Computed values

r2SCAN+rVV10 run on Co(0001) clean surface, reaction WF6 → WF5* + F* (dissociative adsorption), 0.84 nm² cell (remark: the saddle covers only a later part of the step) finished: Bader net atomic charge on the reacting Co atom, transition state = -0.21 e, Bader net atomic charge on the reacting W atom, transition state = 2.56 e, Bader net atomic charge on the reacting F atom, transition state = -0.71 e